Q: What does r2SCAN with a full core hole give for an O atom (of a hydroxyl; neighbours Zn at 1.99 Å (which has 4 O), Zn at 2.13 Å (4 O), In at 2.29 Å (6 O); H at 0.989 Å; 0.99 Å from the defect) at interstitial H (charge +1; as a hydroxyl; nearest metals Zn at 2.5 Å, Zn at 2.5 Å, In at 2.7 Å, In at 2.9 Å and Zn at 3.1 Å) in amorphous In-Zn oxide (In:Zn = 1:2) (1 eV broadening, energy scale calibrated to ZnO's measured peak) (remark: such values missed their lab check; a learned potential made the glass; includes a lasting rearrangement of the glass)?
A: The leading-edge position of the O K-edge XAS at σ_abs = 0.25 Mb is 533.59 eV, the normalized first moment of the O K-edge XAS spectrum over 528–548 eV is 539.30 eV, the O K-edge XANES peak energy (peak 1 of 3) is 535.4 eV, the O K-edge XAS peak position (peak 2 of 3) is 538.2 eV and the O K-edge XANES peak position (peak 3 of 3) is 545.7 eV.

Task: estimate the r2SCAN result for Pca2₁ HfO2 with 12.5% Y on cation sites and compensating vacancies on 3.12% of O sites, dopants filling adjacent cation planes perpendicular to the b axis in turn (σ = 0, Hf28Y4O62 supercell).
Answer: unit-cell parameter a 5.249 angstrom, unit-cell edge b 5.080 angstrom and c-axis lattice constant 5.105 angstrom

Q: What does r2SCAN+rVV10//rev-vdW-DF2 give for the decomposition of SiH2Cl2* to SiHCl2* + H* over silicon-terminated NbSi2(10-12) with preadsorbed bromine (6.5 atoms/nm²) (supercell area of 1.53 nm²) (remark: the same calculation in rev-vdW-DF2 missed its lab check on clean surfaces' barriers; the surface itself rearranges; an adsorbed state may be short-lived; the layer rearranges into a higher form than its reference, and a lower one may exist)?
A: The ETS − EIS, with the adsorbed reactant as initial state is 1.31 eV.

Q: What does PW6B95-D3(BJ)//ωB97X-D3(BJ) give for the product complex of the gas-phase protolysis Rh(CH2CHCHCH2)Cp + CH3SH → Rh(CH2CHCHCH2)(CH3S) + CpH (singlet) (remark: not checked against measurements)?
A: The relative enthalpy at 298 K (vs. separated reactants) is 32.0 kJ/mol.

Task: estimate the r2SCAN+rVV10 result for trifluoroacetylacetone (enol) adsorbed on bare monoclinic HfO2(-111) (coverage 0.76 × 10¹⁴ cm⁻², molecular state) (remark: at best metastable, as a reacted form is lower in r2SCAN+rVV10).
Answer: deformation energy of the substrate 1.77 eV, E(adsorbate in adsorbed geometry) − E(relaxed free adsorbate) 3.53 eV, interaction energy of the deformed adsorbate and surface -7.58 eV and change in nonlocal dispersion energy on adsorption -0.61 eV

Q: What does r2SCAN with semicore states give for an O atom (bonded to 1 In and 2 Ga at 1.80 to 2.18 Å) in a-InGaO (In:Ga = 1:5) (defect-free quenched configuration #8) (remark: such values missed their lab check; a learned potential made the glass; the sign means little, as η is near 1)?
A: The oxygen-17 quadrupolar coupling C_Q is 3.99 MHz.

Q: What does RPBE//rev-vdW-DF2 give for the reaction Ni(cyclo[CCHCHCHCH])(NO)* → Ni(NO)* + cyclo[CCHCHCHCH]* on Ni/Si-terminated NiSi(010) (axes b < a < c) (remark: an adsorbate's ring lies on the surface, and has nearly left its metal)?
A: The ETS − EIS, with the adsorbed reactant as initial state is 0.05 eV.

Task: estimate the HSE06 result for interstitial Mg in α-quartz GeO2 (P3121) (in the lowest form on its migration path) (remark: a rival form or path lies close; not checked against measurements).
Answer: lowest principal value of the defect elastic dipole, q = +2, Fermi energy at the valence-band maximum (expansion positive) -3.0 eV, middle principal elastic dipole moment at charge +2, Fermi level at VBM (sign convention: positive expands the crystal) 0.9 eV and highest principal component of the elastic dipole tensor, P_max (charge state +2, Fermi level at the valence band maximum, positive for expansion of the host) 1.9 eV

Q: What does PBEsol give for a Hf monomer on W(100) (remark: the same calculation in r2SCAN+rVV10 missed its lab check on barriers)?
A: The ΔE_hop, easy direction is 1.378 eV, the adatom migration barrier for hopping in the second most favourable direction is 1.908 eV and the activation energy for adatom exchange with a surface atom is 1.895 eV.

Task: estimate the harmonic transition-state theory on r2SCAN+rVV10//rev-vdW-DF2 result for the reaction Rh(cod)(Cp)* → Rh(Cp)* + cod* on Rh(111) precovered with 10.2 H per nm² (1.57 nm² cell, cod: 1,5-cyclooctadiene) (remark: the same calculation in rev-vdW-DF2 missed its lab check on clean surfaces' barriers; DFT didn't follow the whole path; the slab's lower magnetic state isn't used; may be too fast, as any rise to the separated fragments isn't counted).
Answer: log10 of the rate constant of the forward reaction in s⁻¹ at 200 °C -3.5, log10 of the rate constant of the forward reaction in s⁻¹ at 300 °C -0.5 and log10 of the rate constant of the forward reaction in s⁻¹ at 400 °C 1.7

Task: estimate the r2SCAN+rVV10 result for MoO2Cl2 adsorbed on bare 4H-SiC(11-20) (coverage 0.93 × 10¹⁴ cm⁻², molecular state) (remark: partly dissociated, with a bond stretched by over 18%).
Answer: minimum Cl-Si distance between adsorbate Cl and surface Si 2.14 angstrom, minimum Mo-C distance between adsorbate Mo and surface C 2.05 angstrom, minimum O-Si distance between adsorbate O and surface Si 1.69 angstrom, maximum change in Mo–Cl bond length upon adsorption 0.434 angstrom and maximum change in Mo–O bond length upon adsorption 0.186 angstrom

Task: estimate the B3LYP-D4/C-PCM result for the Zr-O bond-breaking step in the wet etch of Zr(OSiH3)2(OH)-OSiH3 (cluster model of Zr silicate) by aqueous HF with H3O⁺ (microsolvated by 3 additional H2O, c(preassociated etchant) = 1 mol/L, entering ligand first adds to the metal center) (remark: this method missed its lab check; the metal has fewer neighbors than in many solids, so may react far more easily than its film; the metal may hold too few waters; ωB97M-V's barriers on metals are below measured ones; forms with a further bridge, which can be much lower, were left out).
Answer: ΔG(lower → upper point) at T = 25 °C using the barrier-determining pair from ωB97M-V 55.7 kJ/mol

Q: What does TASK give for interstitial H near the interfaces of the Hf0.5Zr0.5O2/SiO2 stack on Si(001) (0.7 Å into amorphous SiO2 from interface 2 = first SiO2/Hf0.5Zr0.5O2 boundary, +1 state bonded to 1 O, -1 state bonded to 1 Hf) (remark: one site in one model; one charge is only metastable; the H stays a proton, with its electrons on the stack's own atoms; the same calculation in HSE06 missed its lab check)?
A: The E(+1/0) − EV, with EV of Si is 2.51 eV.

Q: What does r2SCAN give for W at the coincidence interface of Rh(111) with N-terminated WC-type TaN(0001) (most stable site, one solute atom per 1.00 nm², matched at 16:13 surface cells, rotated by 13.9°, TaN strained by 1.5% and 1.5%) (remark: an idealized interface, with no sites tried inside the TaN)?
A: The nearest Rh neighbor distance of the W solute is 2.64 angstrom, the Bader charge of solute W is 1.22 e, the Hirshfeld-partitioned magnetic moment of solute W is 0.00 μ_B and the W solute Voronoi volume is 13.4 Å3.

Q: What does binary-encounter-Bethe (BEB) theory on G0W0 levels//ωB97X-D3(BJ) give for gaseous Re(OMe) (name: methoxorhenium) (remark: not checked against measurements)?
A: The peak value of the total electron ionisation cross-section Q_ion is 12.0 Å² and the electron ionization (EI) cross-section peak energy is 68 eV.

Q: What does r2SCAN give for a free-standing (111) slab, 0.71 nm thick, of cubic Ag (Fm-3m) (3 layers of atoms, upper face decorated with ordered chlorine adatoms (6.9 nm⁻²), J ∥ [1-21], T = 300 K) (remark: not checked against measurements; the adsorbed atoms are so close that they probably repel and overlap)?
A: The conductance per unit width in the ballistic limit (Fermi energy shifted by -0.2 eV) is 7.68 G₀/nm, the conductance per unit width in the ballistic limit (Fermi energy shifted by -0.1 eV) is 7.80 G₀/nm, the conductance per unit width in the ballistic limit (Fermi energy shifted by +0.1 eV) is 6.50 G₀/nm and the conductance per unit width in the ballistic limit (Fermi energy shifted by +0.2 eV) is 6.62 G₀/nm.

Q: What does ωB97M-V//ωB97X-D3(BJ) give for gaseous Hf(NMe2)3(OSiH3) (name: tris(dimethylamido)(siloxo)hafnium)?
A: The energy of the optimised cation relative to the vertically ionised molecule is -0.80 eV.

Task: estimate the HISS result for the oxygen–hydrogen complex (O_i–H_i) in bixbyite In2O3 (Ia-3) (spin state with total moment 1 μB for defect charge +2 and 0 μB for defect charge +1, metastable form of the defect at charge +1) (remark: the pair isn't bound at some charges; such values missed their lab check).
Answer: 0 K emission peak width (FWHM) for capture of a CBM electron by the +2 charge state 0.60 eV

Task: estimate the r2SCAN+rVV10//rev-vdW-DF2 result for the reaction CoH(PF3)4* → CoH(PF3)3* + PF3* on Si-terminated CoSi2(111) precovered with 16.1 Si per nm² (1.49 nm² cell) (remark: the same calculation in rev-vdW-DF2 missed its lab check on clean surfaces' barriers; the barrier may be too high, as the path starts above the reactants' lowest state; the saddle is mainly another motion than the bond's breaking).
Answer: ETS − EIS, with the adsorbed reactant as initial state 0.83 eV, saddle-point energy with respect to the gaseous reactant 0.27 eV and change in apparent activation energy relative to the clean surface, both measured from the gas phase -1.02 eV

Q: What does r2SCAN on r2SCAN+rVV10 geometries give for a C atom (in a molecule with no bond to the surface; bonded to H, O and C) of intact adsorbed benzaldehyde on Si(100)-2×1 surface saturated with H–Si–Si–OH dimers, all oriented the same way within a row (coverage = 0.85/nm2) (remark: the surface is metastable, as it has a lower form; at best metastable, as a reacted form is lower)?
A: The C Bader charge (ground state) is 0.91 e.

Task: estimate the r2SCAN+rVV10 result for wurtzite AlN with 16.7% In and 16.7% Gd on the cation sublattice (zero pressure, single Al32In8Gd8N48 SQS realization, uniform (no nucleation or domain walls) switching through the layered hexagonal structure).
Answer: mean displacement of the anion sublattice relative to the cation sublattice 1.212 angstrom and effective charge per anion over the polarization reversal path -2.97 e

Q: What does rev-vdW-DF2 give for MoO2Br2* → MoO2Br* + Br* on Mo(110) already carrying 23.2 × 10¹⁴ B adatoms/cm² (supercell area of 1.12 nm²) (remark: the saddle has no imaginary mode on a rigid slab)?
A: The net QTAIM charge on the adsorbate in the transition state is -1.10 e.

Q: What does PBEsol on r2SCAN geometries give for Cd migration by the vacancy mechanism in Ti5Si3 (P63/mcm) (on Ti's site, paired with a vacancy of Ti, rich limits set by the pure elements or spontaneous vacancies, ignoring other compounds) (remark: the same calculation in r2SCAN missed its lab check; an upper bound; diffusion in real samples may be far faster)?
A: The diffusion activation energy at the equilibrium vacancy concentration under Ti-rich conditions is 5.48 eV and the diffusion activation energy at the equilibrium vacancy concentration under Si-rich conditions is 4.14 eV.

Task: estimate the r2SCAN result for Ge_Ga near the Si3N4/GaN polar-face interfaces (3.2 Å from the Si3N4/Ga-face GaN(0001) interface (interface 1), on the GaN side) (remark: one site in one model; one charge is only metastable; the same calculation in HSE06 missed its lab check).
Answer: E(+1/0) − EV, with EV of GaN 2.92 eV, E(+1/-1) − EV, with EV of GaN 2.76 eV and E(0/-1) − EV, with EV of GaN 2.60 eV

Task: estimate the HSE06 result for rhenium substituting for zinc (Re_Zn) in wurtzite ZnO (total magnetic moment 2 μB for q = +3 and 3 μB for q = +2) (remark: from an extrapolated curve; such barriers missed their lab check, and real ones can be far lower).
Answer: classical electron trapping barrier from configuration-coordinate potential energy curves, defect charge +3 before capture 0.12 eV, Marcus-theory energy barrier to electron capture, initial charge +3 0.12 eV and non-radiative hole-capture barrier by Marcus theory, starting from charge state +2 0.11 eV

Task: estimate the HSE06 result for W on Al's site in wurtzite AlN (P63mc) (charge 0, spin 3/2, about Cs symmetry, nucleus: Al with 4 N at 1.87 to 1.90 Å, 3.18 Å from the atom with the most spin, mean of 2 alike) (remark: the ground state is unsure).
Answer: quadrupole coupling constant CQ(²⁷Al) -2.52 MHz, asymmetry parameter η 0.27, spin-up minus spin-down electron count in the atom's Voronoi cell 0.015 electrons, site-projected net spin of s character (PAW sphere) 0.004 electrons, Np↑ − Np↓ in the atom's PAW sphere 0.006 electrons and Nd↑ − Nd↓ in the atom's PAW sphere 0.002 electrons

Q: What does ωB97M-V/SMD//B3LYP-D4 give for HF attack on a Ti(OH)3-OTi(OH)3 cluster representing TiO2 with Ti–O bond rupture in aqueous medium (2 extra explicit H2O, [etchant] = 1 M, incoming ligand coordinates to the metal first) (remark: this method missed its lab check; the metal has fewer neighbors than in many solids, so may react far more easily than its film; the metal may hold too few waters; ωB97M-V's barriers on metals are below measured ones; forms with a further bridge, which can be much lower, were left out)?
A: The in vacuo electronic energy contribution to the free energy of activation at 25 °C is 107.1 kJ/mol, the solvation part of ΔG_act (continuum model, T = 25 °C) is -71.2 kJ/mol, the ΔZPE term of the free-energy barrier ΔG‡ at 25 °C is 9.6 kJ/mol, the thermal enthalpy component of the free energy barrier at 25 °C is -6.1 kJ/mol and the -TΔS term in the Gibbs free energy barrier at 25 °C is 13.5 kJ/mol.

Q: What does rev-vdW-DF2 give for AlF2I* → AlFI* + F* over the clean Al-terminated D023-ZrAl3(110) surface (remark: this method missed its lab check)?
A: The ETS − EIS, with the adsorbed reactant as initial state is 0.51 eV and the saddle-point energy with respect to the gaseous reactant is -1.92 eV.

Task: estimate the PBEsol result for a Cr monomer on Pd(100).
Answer: exchange-reaction energy with a surface atom -0.327 eV

Task: estimate the rev-vdW-DF2//r2SCAN+rVV10 result for the reaction O-H* + TiBr4 → O-TiBr3* + HBr (first ligand exchange) on hydroxylated anatase TiO2(001), with 4.7 terminal OH per nm² (1.28 nm² cell) (remark: not checked against measurements; other bonds change too).
Answer: precursor-state adsorption energy before reaction (negative = bound) -0.65 eV

Q: What does LAK on r2SCAN geometries give for an O atom (bonded to 3 In and 1 Zn; 3.38 Å from the defect) at interstitial H (charge -1; as a hydroxyl; nearest metals In at 2.6 Å, In at 2.7 Å, In at 2.7 Å, In at 2.7 Å and In at 2.7 Å) in amorphous In-Ga-Zn oxide (In:Ga:Zn = 4:1:1) (remark: such values missed their lab check; a learned potential made the glass; the structure isn't a minimum in HSE06; it may ionize in a larger cell; metals trap two of the electrons, and in HSE06 such forms are almost never as stable as charge +1)?
A: The oxygen-17 quadrupolar coupling C_Q is -3.29 MHz.

Task: estimate the RPBE ΔSCF on r2SCAN+rVV10 geometries result for a Si atom (in a molecule with no bond to the surface; bonded to C and 3 Cl) of intact adsorbed Si(nPr)Cl3 on pristine Cu(111) (coverage = 1.14/nm2) (remark: not checked against measurements; at best metastable, as a reacted form is lower; a charge-transfer final state, so the main line may lie higher).
Answer: core-level Si 2p3/2 binding-energy shift (relative to Si bonded to C and 3 Cl in gaseous Si(nPr)Cl3, after adding the adsorbate-free surface's work function) -1.30 eV